Calculated properties

Calculations on Ba₂Rh₂In₃ intermetallic in C2/m with r²SCAN yield an E_f of -0.5 eV per atom.
With r2SCAN+U, we obtain for manganese titanium oxide (MnTiO₄) in I-4m2 an electron effective mass m* of 0.33 mₑ.
Calculations on yttrium rhodium copper germanide (Y₂Rh₃CuGe₄) in P-4m2 with r²SCAN yield an Y 4d partial density of states at the Fermi level per eV per Y atom of 0.72, a Rh 4d partial density of states at the Fermi level per eV per Rh atom of 0.60, a Cu 3d partial density of states at the Fermi level per eV per Cu atom of 0.17, a Ge 4s partial density of states at the Fermi level per eV per Ge atom of 0.035 and a Ge 4p partial density of states at the Fermi level per eV per Ge atom of 0.39.
Calculations on lanthanum copper hafnium nitride (LaCuHf₂N₄) in Cmcm with r²SCAN yield a calculated bandgap energy of 0.4 eV.